First-principles data

Task: estimate the r²SCAN result for TiCuZnIn (space group Pmmm, No. 47).
Answer: single-crystal elastic constant C44 68.2 GPa, single-crystal elastic constant C55 73.1 GPa and single-crystal elastic constant C66 76.0 GPa